At the r²SCAN level, Ni2CuSe6 in C2/m (+1% uniaxial strain along [010]) (remark: doubtful: it relaxed to a cell whose proportions differ from the given one's by over 8%) shows an electronic density of states near the Fermi level (within about 0.2 eV) of 0.434 states/eV per atom, a strain energy Es of 0.693 meV/atom and an axial stress under uniaxial loading (tensile positive) of 1.145 GPa.

At the revTPSS level, Fe₂MnNi in Fm3̄m, #225 (at the lattice parameters of Fe₂MnPt) shows an electronic density of states near the Fermi level (within about 0.2 eV) of 1.126 states/eV per atom, an average Fermi velocity of 2.412 10⁵ m/s, a spin polarisation near the Fermi level of -60.73 % and a largest atomic spin magnetic moment of 3.037 Bohr magnetons.

According to SG4, Fr2HfH6 in P-3m1 has a ΔEf of 0.00 eV/atom.

According to r²SCAN, Fe₇Pd in I4/mmm, #139 (at the lattice parameters of Fe₇Ni) has an electronic density of states near the Fermi level (within about 0.2 eV) of 0.396 states/eV per atom, a spin polarisation near the Fermi level of -40.55 %, a largest atomic spin magnetic moment of 2.934 Bohr magnetons and an orbital magnetic moment of the most magnetic element of 0.042 Bohr magnetons.

According to PBEsol, ZrZnPbAl in Pmmm, #47 (-2.4% equibiaxial strain in (001)) has a cell volume per atom of 18.8 A^3/atom.

According to r²SCAN+D3(BJ), BaCuSeF in P4/nmm, #129 (at the lattice parameters of SrCuSeF) has an electron effective mass m* of 0.43 m_0.

According to r²SCAN+rVV10, In₂BPAs₂ in Pm, #6 (remark: doubtful: it includes the strain energy of another functional's geometry) has a ΔEf of -0.01 eV/atom.

At the PBEsol level, Li₄Ba₂SrCaBi₄ in C2/m, #12 shows a cell volume per atom of 29.2 A^3/atom.

According to PET-MAD-S 1.6 (machine-learned potential), Hf6SnBi2 in P-6 has a cell volume per atom of 22.8 A^3/atom.

According to r²SCAN+D3(BJ), C₂As₂O₆S₂ in C2/c, #15 (at p = 6 GPa) has a direction-averaged hole mass mh (harmonic mean) of 0.817 m_0.

According to PBEsol, Mn₂TiS₄ in Cm, #8 has a net magnetization of 0.36 μB/atom.

According to r²SCAN-L, PbSnHgSe₃ in Imm2, #44 has an electronic density of states near the Fermi level (within about 0.2 eV) of 0.193 states/eV per atom.